DFT results

compound	system	theory	remark	segregation energy from the film's middle (negative if favorable) [eV per Gd]
freestanding (100)-oriented ZrO2 thin film 6 cation layers thick, cut from the ferroelectric orthorhombic Pca2_1 phase	polar axis c, 1×2 cell, bare, doped with 2 Gd for Zr and 1 O vacancy per 51 Å² cell, dopants in the second cation layer	PBEsol on r2SCAN+rVV10 geometries	the same calculation in r2SCAN+rVV10 missed its lab check; the doped film is only metastable; the doped film is only metastable with the dopants in the middle	-0.141
substrate-free HfO2 film 6 cation layers thick, cut parallel to the (-111) plane of the monoclinic P21/c crystal	bare, doped with 2 Gd for Hf and 1 O vacancy per 44 Å² cell, dopants in the second cation layer	LDA on r2SCAN+rVV10 geometries	the same calculation in r2SCAN+rVV10 missed its lab check	-0.404
freestanding (100)-oriented Hf0.5Zr0.5O2 thin film 6 cation layers thick, cut from the ferroelectric orthorhombic Pca2_1 phase	polar axis c, Hf and Zr in alternate planes, 1×2 cell, bare, doped with 2 Gd for Hf and 1 O vacancy per 51 Å² cell, dopants in the second cation layer at the face with the lower vacuum level before doping	PBEsol on r2SCAN+rVV10 geometries	the same calculation in r2SCAN+rVV10 missed its lab check; the doped film is only metastable; the doped film is only metastable with the dopants in the middle	-0.076